crystal & space group & case & functional & remark & result \\
\hline
α-alumina & - & F substituting for O neighboring H at an interstitial site, spin-polarized, total moment 1 μB at charge state -1 and 0 μB at charge state -2, not the lowest-energy structure but a metastable one at charge state -1 & HSE & one charge is never the lowest (negative U); it has rearranged away from the named sites; such energies were too low in their lab check & vertical defect-to-conduction-band transition energy, initial charge -2 3.16 eV; vertical emission energy for radiative capture of a hole by the defect in charge state -2 4.96 eV \\
alpha-quartz germanium dioxide & P3_121, trigonal & O vacancy, total spin moment of 0 μB in the +2 charge state and 1 μB in the +1 charge state & DD-r2SCAN & one charge is never the lowest (negative U); an unsure charge correction; such values missed their lab check & vertical defect-to-conduction-band transition energy, initial charge +1 5.85 eV; vertical emission energy for radiative capture of a hole by the defect in charge state +1 1.97 eV \\
4H-silicon carbide & P6_3mc, hexagonal & vanadium substituting for Si neighboring H at an interstitial site, Si_h site, net magnetic moment 2 μB at q = 0 and 1 μB at q = -1, not the lowest-energy form but a metastable one at q = 0 & HISS & a lower electronic state was found; such values missed their lab check & vertical defect-to-conduction-band transition energy, initial charge -1 3.31 eV; vertical emission energy for radiative capture of a hole by the defect in charge state -1 0.37 eV \\
cubic yttrium oxide & Ia-3, cubic & Ni substituting for Y, 6-fold O-coordinated Y site, mean distance 2.28 Å, total magnetic moment 1 μB for q = -2 and 0 μB for q = -3, metastable configuration for q = -3 & r²SCAN & it has rearranged away from the named sites; a lower electronic state was found; such energies were too low in their lab check & vertical defect-to-conduction-band transition energy, initial charge -3 1.52 eV \\
ordered Hf0.5Zr0.5O2 & Pc, monoclinic & Al substituting for Zr neighboring H at an interstitial site, total spin moment of 0 μB in the 0 charge state and 1 μB in the -1 charge state & r²SCAN & one charge is never the lowest (negative U); one charge would lose its carrier to a band; such energies were too low in their lab check & vertical defect-to-conduction-band transition energy, initial charge -1 0.91 eV \\
zinc-blende GaP & F-43m & vacancy of P, net spin 0 μB at charge -1 and 1 μB at charge -2 & DD-r2SCAN & one charge is never the lowest (negative U); such values missed their lab check & vertical defect-to-conduction-band transition energy, initial charge -2 0.61 eV; vertical emission energy for radiative capture of a hole by the defect in charge state -2 1.75 eV; vertical photoionization energy for hole emission from charge state -1 2.33 eV \\
gallium arsenide & - & Rh at an interstitial site, total spin moment of 1 μB in the 0 charge state and 0 μB in the -1 charge state & r²SCAN & such energies were too low in their lab check & vertical defect-to-conduction-band transition energy, initial charge -1 0.51 eV; vertical emission energy for radiative capture of a hole by the defect in charge state -1 0.44 eV \\
rutile titanium dioxide & P4_2/mnm, tetragonal & Co substituting for Ti, spin-polarized, total moment 1 μB at charge state 0 and 2 μB at charge state -1, not the lowest-energy structure but a metastable one at charge state -1 & r²SCAN & the same atoms are lower as another defect; a lower electronic state was found; depends on the cell's size; the host also self-traps holes; such energies were too low in their lab check & vertical photoionization energy for hole emission from charge state 0 1.57 eV \\
tetragonal strontium titanate & - & Os substituting for Ti, total spin moment of 1 μB in the -1 charge state and 0 μB in the -2 charge state & HISS & depends on the cell's size; may include a distortion of the host itself; such values missed their lab check & vertical defect-to-conduction-band transition energy, initial charge -2 0.90 eV; vertical emission energy for radiative capture of a hole by the defect in charge state -2 3.16 eV \\
monoclinic hafnium oxide & - & Nb substituting for Hf neighboring H at an interstitial site, spin-polarized, total moment 1 μB at charge state +1 and 0 μB at charge state 0, not the lowest-energy structure but a metastable one at charge state +1 & HISS & a lower electronic state was found; such values missed their lab check & vertical defect-to-conduction-band transition energy, initial charge 0 5.56 eV \\
wurtzite GaN & P63mc & P on N's site next to interstitial Ga, net spin 0 μB at charge +3 and 1 μB at charge +2, in a metastable form at charge +2 & r²SCAN & one charge is never the lowest (negative U); such energies were too low in their lab check & vertical defect-to-conduction-band transition energy, initial charge +2 1.40 eV; vertical emission energy for radiative capture of a hole by the defect in charge state +2 0.96 eV \\
h-boron nitride & - & O substituting for N, total spin moment of 0 μB in the +1 charge state and 1 μB in the 0 charge state & HISS & such values missed their lab check & vertical defect-to-conduction-band transition energy, initial charge 0 2.63 eV; vertical emission energy for radiative capture of a hole by the defect in charge state 0 3.63 eV \\